Compound; Space group; Case; Functional; Remark; Result
Zr6FeAl2; P-62m; -; SOGGA; -; N(E) within ~0.2 eV of EF 1.087 states/eV per atom
monoclinic CGeSi3; C2/m, No. 12; at 16 GPa; r2SCAN; -; N(E) within ~0.2 eV of EF 0.205 states/eV per atom
Co3Au3Sn2; P-4m2; -; PBEsol; doubtful; "N(E) within ~0.2 eV of EF 0.769 states/eV per atom; spin polarization near the Fermi level -5.88 %; maximum atom-resolved spin moment 1.067 μ_B"
BaLa2O2; I4/mmm; +3% biaxial strain in the (110) plane, other dimensions held; r2SCAN; doubtful: the average over energy may be far from the value at the Fermi level itself, and can even change the other way; N(E) within ~0.2 eV of EF 0.881 states/eV per atom